perovskite F3KNi | r2SCAN | maximum site-projected spin moment 1.727 μ_B [lab value: ordered moment 2.2 μB (cubic, for Ni, 4.2 K)]
O9Sr3V2Zn [P-3m1] | r2SCAN | maximum site-projected spin moment 0.000 μ_B